First-principles data

ScPtCoIn in No. 216
functional: PET-OMat-S (machine-learned potential)
atomic volume: 16.7 Å³/atom

Tl2O2ClI in No. 25, +3.6% biaxial strain parallel to (001)
functional: HSE06+D3(BJ)
atomic volume: 23.2 Å³/atom

Zn2STe in P3m1, +1.2% biaxial strain in the (11-20) plane
functional: Stillinger-Weber (force field)
atomic volume: 24.5 Å³/atom

MgLuZn in P-62m
functional: PET-OMat-S (machine-learned potential)
atomic volume: 21.6 Å³/atom

NaLaIn2Br6 in No. 146
functional: r2SCAN
atomic volume: 36.8 Å³/atom

Al5As3Se3 in No. 25
functional: PBEsol
atomic volume: 23.8 Å³/atom

Mo5Al in P2/m
functional: r²SCAN+D3(BJ)-ATM
atomic volume: 15.3 Å³/atom

InGa3As4 in No. 115
functional: r2SCAN
atomic volume: 24.1 Å³/atom